Simulation summary

Calculations on a $\mathrm{Cd_{Pt}}$ center in L12 Pt$_3$In (1 in every 24 substituted) with r2SCAN meta-GGA yield a mean density of states in a window of roughly ±0.4 eV centred on E$_F$ of 0.598 states/eV per atom.
With r2SCAN meta-GGA, we obtain for a neutral $\mathrm{O_{i}}$ center in AgCuF$_6$ [P312, trigonal] (24-atom supercell) a net μ$_{spin}$ per cell of 0.000 Bohr magnetons.
Calculations on a $\mathrm{W_{V}}$ center in K$_3$VO$_8$ [I$\bar{4}$2m, tetragonal] (1 in every 4 substituted) with rev-vdW-DF2 yield a net μ$_{spin}$ per cell of 1 Bohr magnetons and a maximum spin magnetic moment on a single atom of 0.408 Bohr magnetons.
With HSE12s+SOC, we obtain for the (110) face of Sc$_2$IrAg [Fm$\bar{3}$m, cubic] (4.6 Å thin film) a calculated bandgap of 0.00 eV.